First-principles data

Within a mean-field microkinetic model on optB88-vdW//rev-vdW-DF2 (worse than guessing on published processes), thermal-mode ALD Ru on Ru(0001) (precursor: Ru(Me-amd)2(CO)2, co-reactant: O3) (doses: 10 Pa for 2 s then 100 Pa for 10 s, with 5 s purges, Me-amd: N,N'-dimethylacetamidinate) (remark: this model missed its lab check; the model has no sink for the precursor's carbon, so any that stays limits growth) is found to have an onset temperature of the ALD window in a scan from 50 to 400 °C of 225 °C.
Within a mean-field microkinetic model on r2SCAN+rVV10//rev-vdW-DF2 (worse than guessing on published processes), thermal ALD of Rh on Rh(111) from Rh(hfac)(CO)2, then O2, then CH3OH (doses: 10 Pa for 2 s then 100 Pa for 10 s then 100 Pa for 10 s, with 5 s purges, hfac: hexafluoroacetylacetonate) (remark: this model missed its lab check; the model has no sink for the precursor's carbon, so any that stays limits growth; the slab's lower magnetic state isn't used) is found to have an onset temperature of the ALD window in a scan from 50 to 400 °C of 225 °C.
Within a mean-field microkinetic model on optB88-vdW//rev-vdW-DF2 (worse than guessing on published processes), thermal ALD of Ir on Ir(211) from Ir(acac)(CO)2, then H2 (doses: 10 Pa for 2 s then 100 Pa for 10 s, with 5 s purges, acac: acetylacetonate) (remark: this model missed its lab check; every site acts as a step edge in the model; the precursor already loosens a ligand as it lands; the model has no sink for the precursor's carbon, so any that stays limits growth) is found to have an onset temperature of the ALD window in a scan from 50 to 400 °C of 225 °C.
Within a mean-field microkinetic model on r2SCAN+rVV10//rev-vdW-DF2 (worse than guessing on published processes), ABC-type thermal ALD of Mo on Mo(110) (A = Mo(CH2CHCH2)4, B = O2, C = H2) (doses: 10 Pa for 2 s then 100 Pa for 10 s then 100 Pa for 10 s, with 5 s purges) (remark: this model missed its lab check; the precursor already loosens a ligand as it lands; the model has no sink for the precursor's carbon, so any that stays limits growth; saturation is unsure, as dense layers rebuild the surface) is found to have an onset temperature of the ALD window in a scan from 50 to 400 °C of 300 °C.
Within a mean-field microkinetic model on rev-vdW-DF2 (worse than guessing on published processes), the [RhCl(CO)2]2/Si3H8 thermal ALD process for RhSi on Si-terminated RhSi(011) (MnP type, b < a < c setting) (doses: 10 Pa for 2 s then 100 Pa for 10 s, with 5 s purges) (remark: this model missed its lab check; growth from the precursor alone may be false; the model has no sink for the precursor's carbon, so any that stays limits growth; some by-products' volatility is assumed; saturation is unsure, as dense layers rebuild the surface; a dose's limit may be the assumed depth at some temperatures) is found to have an onset temperature of the ALD window in a scan from 50 to 400 °C of 225 °C.
Within a mean-field microkinetic model on optB88-vdW//rev-vdW-DF2 (worse than guessing on published processes), the thermal ALD cycle WCl5 → purge → SiH4 → purge → H2 → purge for WSi2 on Si-terminated WSi2(112) of the tetragonal phase (doses: 10 Pa for 2 s then 100 Pa for 10 s then 100 Pa for 10 s, with 5 s purges) (remark: this model missed its lab check; some by-products' volatility is assumed; saturation is unsure, as dense layers rebuild the surface; a dose's limit may be the assumed depth at some temperatures) is found to have an onset temperature of the ALD window in a scan from 50 to 400 °C of 325 °C and a top of the ALD temperature window over a 50 to 400 °C sweep of 400 °C.